Calculated properties

* oxygen vacancy with incorporated sulfur near the interface between amorphous HfO2 and the amorphous In2O3 beneath it, at a depth of 0.6 Å in amorphous In2O3 from interface 1: r2SCAN (remark: one site in one model; not checked against measurements) binding energy with respect to atomic S (positive = exothermic binding), q = 0 → 0 3.44 eV
* S on Mo's site in free-standing monolayer MoS2 (2H) under 2% biaxial tension: dielectric-dependent range-separated hybrid r2SCAN stable charge state at midgap Fermi level 0.00 e, q_max (stable charge states) 1 e, lower end of the range of stable charges -1 e
* SiCl3CH3* -> SiCl2CH3* + Cl* on IrSi(011) with Si termination, in the b < a < c setting: r2SCAN+rVV10//rev-vdW-DF2 (remark: not checked against measurements) energy change of the surface reaction, each species adsorbed on its own -1.83 eV
* quartz (O2Si) (space group P3_221), H interstitial, ground-state configuration in each charge state: HSE06 (remark: not checked against measurements) ε(1+/1−) − Ev 5.06 eV
* the gas-phase dissociation CHI3 → CHI2 + I: CCSD(T)//ωB97X-D3(BJ) (remark: not checked against measurements) 0 K bond dissociation energy 1.86 eV
* CH3NC(CH3)O(ads) → CH3C(O)NCH2(ads) + H(ads) on the Rh(111) surface: r2SCAN+rVV10//rev-vdW-DF2 (remark: not checked against measurements; the slab's lower magnetic state isn't used) energy change of the surface reaction, each species adsorbed on its own -0.27 eV
* M-phase (P21/c) Hf0.5Zr0.5O2 (-101) film with 8 layers of metal ions and vacuum on both sides, cations ordered in alternating Hf and Zr planes, 1 NH3 per surface, in-plane cell area 35 Å²: r2SCAN on r2SCAN+rVV10 geometries (remark: not checked against measurements) surface energy σ (mean of both faces, relative to the crystal and free NH3 at 0 K) 1.0 J m-2, relative energy ΔE taking the bulk m-phase (P21/c) and isolated NH3 at 0 K as zero 273.0 meV per cation, reaction energy per NH3 taken up by the bare film (negative if exothermic) -1.157 eV
* amorphous HfO2 with 6.7 OH per nm², PCl3 adsorbed, 1.19 nm² cell, gas at 10 Pa: transition-state theory on HSE06-D3(BJ)//r2SCAN+rVV10 (remark: not checked against measurements; one patch of a glass that a learned potential made) log10 of the equilibrium fractional coverage of the molecular (non-dissociated) precursor state at 250 °C, ignoring its reactions -3.8
* solid Ru(cod)(C7H7F) (C7H7F has SMILES Cc1ccc(F)cc1), molecular crystal, space group P21/c, 4 formula units per primitive cell, an ordered model of a disordered crystal: r2SCAN+rVV10//rev-vdW-DF2 (remark: the same calculation in rev-vdW-DF2 missed its lab check on differences between like compounds) sublimation energy excluding zero-point and thermal contributions 120.3 kJ mol⁻¹, molar enthalpy of sublimation at T = 298 K, taken as the electronic sublimation energy minus 2RT 115.3 kJ mol⁻¹
* substrate-free ZrO2 film 6 cation layers thick, cut parallel to the (101) plane of the tetragonal P42/nmc crystal, (a, b, c) = (3.6, 3.6, 5.2) Å for indexing, bare slab in a (1 × 2) simulation cell: one-shot HSE06 on r2SCAN+rVV10 orbitals and geometries (remark: this method missed its lab check; the k-mesh can miss a band edge) bulk-referenced ionization potential (average of the two surfaces) 8.25 eV
* H-free a-SiO_xC_y with 9 at.% C (cell composition Si42C10O64), one Xe atom, solute at rest in its lowest-energy site in one amorphous cell, centred 3.46 Å from the nearest atom of the solute-free host, minimum solute–host separation r(Xe–O) = 3.49 Å: r2SCAN+rVV10 (remark: the glass is a bond-switching model) net Bader charge of the xenon atom 0.04 e, max. glass-atom displacement 0.03 Å, distortion energy of the glass matrix 0.00 eV
* CHF3/a-Al2O3 with 7.2 surface OH groups per nm², molecular adsorbate, areal density 0.90 nm⁻²: rev-vdW-DF2//r2SCAN+rVV10 (remark: not checked against measurements; one small patch, and a learned potential made the glass; the surface is metastable, as it has a lower form) adsorption energy E_ads (negative = exothermic) -0.40 eV